DFT results

Ti7Te (Fm-3m, #225), at 12 GPa; BEEF-vdW; density of states within about 0.2 eV of the Fermi energy 1.257 states/eV per atom
La2Ir3CuGa4 (P-4m2, #115), +2% biaxial strain in the (110) plane; DFT-r2SCAN; density of states within about 0.2 eV of the Fermi energy 0.670 states/eV per atom; strain energy per atom 3.618 meV atom⁻¹; ⟨σ∥⟩ (tension positive) 1.580 GPa
CoGa2Al6 (P-62m, #189); r2SCAN+rVV10; density of states within about 0.2 eV of the Fermi energy 0.281 states/eV per atom
RbIn2TiCl6 (R3, #146); MS-B86bl; density of states within about 0.2 eV of the Fermi energy 0.495 states/eV per atom; spin polarization around the Fermi energy 100 %; largest local magnetic moment (spin contribution) 0.930 μ_B
Ti2FeIr2CuGa2 (P-4m2), -1.5% biaxial strain in the (001) plane; DFT-PBEsol; density of states within about 0.2 eV of the Fermi energy 0.531 states/eV per atom; spin polarization around the Fermi energy 11.70 %; largest local magnetic moment (spin contribution) 0.197 μ_B; strain energy per atom 2.743 meV atom⁻¹; ⟨σ∥⟩ (tension positive) -1.224 GPa
RhSn2 (I4/mcm, #140), +1% biaxial strain in the (001) plane; DFT-PBEsol; density of states within about 0.2 eV of the Fermi energy 0.386 states/eV per atom; ⟨σ∥⟩ (tension positive) 2.222 GPa
P3-type NaVS2, +2% uniaxial strain along [11-20], other dimensions held; DFT-r2SCAN (remark: not the ground state; doubtful: the cells may be in different spin or electronic states, so their differences needn't come from the stated change); density of states within about 0.2 eV of the Fermi energy 0.646 states/eV per atom; average band velocity magnitude at EF 0.998 10⁵ m/s; largest local magnetic moment (spin contribution) 1.895 μ_B
Ta2WB6 (R-3m), +2% uniaxial strain along [11-20]; DFT-HSE06; density of states within about 0.2 eV of the Fermi energy 0.308 states/eV per atom
FePt2Pd (Pmmm, #47); HISS; density of states within about 0.2 eV of the Fermi energy 0.306 states/eV per atom; spin polarization around the Fermi energy -23.92 %; largest local magnetic moment (spin contribution) 3.783 μ_B
Pt4GeSe5 (R-3m); r2SCAN+SOC (remark: doubtful); density of states within about 0.2 eV of the Fermi energy 0.464 states/eV per atom
Ca3Cu2O5 (Immm), +1% biaxial strain in the (010) plane, other dimensions held; DFT (LDA); density of states within about 0.2 eV of the Fermi energy 0.237 states/eV per atom
AgCu2I4 (P-42m), -1% biaxial strain in the (110) plane; DFT-PBEsol; density of states within about 0.2 eV of the Fermi energy 0.715 states/eV per atom; strain energy per atom 0.793 meV atom⁻¹; ⟨σ∥⟩ (tension positive) -0.416 GPa
Ni2SSe (P-4m2, #115); GAM (remark: doubtful: it relaxed to a cell whose proportions differ from the given one's by over 8%); density of states within about 0.2 eV of the Fermi energy 0.450 states/eV per atom; average band velocity magnitude at EF 2.563 10⁵ m/s
Ti3SeTe5 (P3m1, #156); mBEEF; density of states within about 0.2 eV of the Fermi energy 0.401 states/eV per atom
Hf2Zr3N4 (P-3m1), at 6 GPa; TM (remark: doubtful); density of states within about 0.2 eV of the Fermi energy 0.428 states/eV per atom
Hf3PdCoNiAl3 (P-6, #174); DFT-r2SCAN; density of states within about 0.2 eV of the Fermi energy 0.366 states/eV per atom
Zr4NbCN4 (R3m, #160), +3.6% biaxial strain in the (0001) plane; BEEF-vdW (remark: doubtful: the k-mesh, or the interpolation on it, may be too coarse); density of states within about 0.2 eV of the Fermi energy 0.363 states/eV per atom
VCo3 (Pm-3m, #221), +2.4% biaxial strain in the (001) plane, other dimensions held; TM; density of states within about 0.2 eV of the Fermi energy 0.775 states/eV per atom; average band velocity magnitude at EF 2.723 10⁵ m/s; strain energy per atom 23.54 meV atom⁻¹; ⟨σ∥⟩ (tension positive) 13.73 GPa
B11 TiAg (P4/nmm), -1.6% uniaxial strain along [110]; HLE17 (remark: doubtful); density of states within about 0.2 eV of the Fermi energy 0.790 states/eV per atom; average band velocity magnitude at EF 2.472 10⁵ m/s
Sc4Au3Cu (P4/mmm), +1.5% biaxial strain in the (001) plane, other dimensions held; mBEEF; density of states within about 0.2 eV of the Fermi energy 0.632 states/eV per atom
Fe6CN2 (P-31m, #162), at 20 GPa; DFT-PBEsol; density of states within about 0.2 eV of the Fermi energy 1.104 states/eV per atom; spin polarization around the Fermi energy -33.02 %; largest local magnetic moment (spin contribution) 1.037 μ_B; E_MCA (positive: easy axis, negative: easy plane) -0.016 meV atom⁻¹; magnetocrystalline anisotropy energy per unit volume (positive values favor an easy axis) -0.314 MJ/m³; element-resolved orbital moment for the most magnetic element 0.011 μ_B
Ta2MoS6, 2D sheet; DFT-r2SCAN; density of states within about 0.2 eV of the Fermi energy 0.587 states/eV per atom
ZnBi2 (P6/mmm, #191); r2SCAN+D3(BJ); density of states within about 0.2 eV of the Fermi energy 0.475 states/eV per atom
CuO (cupric oxide) (R3m, #160); PBEsol+D3(BJ); density of states within about 0.2 eV of the Fermi energy 1.105 states/eV per atom
Sr2Pd2Al (Fdd2, #43), -1% biaxial strain in the (001) plane; DFT-PBEsol; density of states within about 0.2 eV of the Fermi energy 0.535 states/eV per atom; strain energy per atom 1.695 meV atom⁻¹; ⟨σ∥⟩ (tension positive) -1.007 GPa
WMn2Zn (P4/mmm, #123); DFT-PBEsol; density of states within about 0.2 eV of the Fermi energy 0.910 states/eV per atom; average band velocity magnitude at EF 1.576 10⁵ m/s; spin polarization around the Fermi energy -68.73 %; GH 103.8 GPa; Young's modulus (Voigt–Reuss–Hill average) 268.1 GPa; C11 333.8 GPa
Ni7Al (Fm-3m); revTPSS; density of states within about 0.2 eV of the Fermi energy 1.214 states/eV per atom; spin polarization around the Fermi energy -61.73 %; largest local magnetic moment (spin contribution) 0.589 μ_B
LaRh2O6 (P-31m, #162); MS0; density of states within about 0.2 eV of the Fermi energy 0.307 states/eV per atom; spin polarization around the Fermi energy -82.24 %; largest local magnetic moment (spin contribution) 0.771 μ_B
TaIr2Co (Amm2, #38); DFT (LDA); density of states within about 0.2 eV of the Fermi energy 0.602 states/eV per atom
Pt4Cu3 (R3, #146); DFT-HSE06; density of states within about 0.2 eV of the Fermi energy 0.414 states/eV per atom
Zn3N2 (R-3c); N12; density of states within about 0.2 eV of the Fermi energy 0.038 states/eV per atom; GH 51.56 GPa; Young's modulus (Voigt–Reuss–Hill average) 138.7 GPa; C11 263.2 GPa; C12 122.9 GPa; C13 104.9 GPa
ScHfN (P-6m2), at 10 GPa; WC; density of states within about 0.2 eV of the Fermi energy 0.365 states/eV per atom